First-principles data

1. BaTiO3 (Amm2, no. 38), point defect Lu(Ba), 25% Lu substitution: DFT (r2SCAN) lattice parameter a 3.932 Å, unit cell dimension b 5.626 Å
2. IrCu3Al6 (P3m1), (11-20) surface, 6.2 Å film: DFT (r2SCAN) calculated E_gap 0.0 eV
3. IrWO4 (I4_1md, no. 109): vdW-DF-C09 (remark: doubtful: it includes the strain energy of another functional's geometry) E_f -1.6 eV atom⁻¹
4. Na2ScSbSe4 (P2/m, no. 10), point defect Ge(Sb), substitution level 1/4: DFT (PBEsol) substitution energy E_sub 0.4 eV
5. La2AuGe (P4/mmm, no. 123), neutral point defect La(Au), 32-atom supercell: DFT (r2SCAN) density of states within about 0.4 eV of the Fermi energy 0.829 states/eV per atom
6. (010) ZnGaSnSb3 surface (Imm2, no. 44), thickness t = 8.9 Å: BEEF-vdW conduction band minimum below the vacuum level 4.5 eV
7. Ni5Ga6 (C2/m), neutral Ni vacancy (site 2 of 3), 33-atom cell: HSE12 density of states within about 0.4 eV of the Fermi energy 0.268 states/eV per atom
8. Sc3Ga4Ge2 (P-62m): hybrid DFT (HSE06) (remark: doubtful: it includes the strain energy of another functional's geometry) E_f -0.6 eV atom⁻¹